TlFeBr₄ in Pnna
functional: HSE06
max. abs. magnetic moment per Fe atom (within atomic spheres): 3.92 Bohr magnetons
max. abs. magnetic moment per Br atom (within atomic spheres): 0.13 Bohr magnetons

TlMnPuBr₆ in P3̄1c
functional: r2SCAN+U
maximum sphere-projected spin moment: 4.81 Bohr magnetons

Hf2Cu3Ag in P4mm
functional: r²SCAN
hafnium 5d density of states at the Fermi energy per eV per hafnium atom: 0.79
copper 3d density of states at the Fermi energy per eV per copper atom: 0.072
silver 4d density of states at the Fermi energy per eV per silver atom: 0.060

La2BeGa2O7 in P-421m
functional: r²SCAN
closest Be–O contact distance: 1.67 angstrom
closest Ga–O contact distance: 1.82 angstrom
closest La–O contact distance: 2.41 angstrom

Bi2WO4(TeO3)2 in C2/c
functional: GW (G0W0@r2SCAN)
calculated minimum direct energy gap: 4.42 eV
Z factor at the valence band edge: 0.77
quasiparticle residue at the bottom of the conduction band: 0.81
bandgap calculated with spin–orbit coupling (SOC): 4.04 eV
calculated min. direct gap (incl. SOC): 4.16 eV

AgCrTe₄ in P2/m
functional: r2SCAN+rVV10
slope of ln(magnetic moment) vs. ln(volume): 0.48
bulk modulus −V(∂P/∂V): 34.6 GPa

Ta₅Nb₆Pt in Immm
functional: r²SCAN
K0: 198 GPa

metaarsenic acid in P2₁/c
functional: r2SCAN + SOC
valence-band spin splitting Δv: 0.00 meV
spin-splitting parameter α of the valence band: 0.00 eV Å
conduction-band spin splitting Δc: 0.00 meV
CB spin-splitting coefficient α: 0.00 eV Å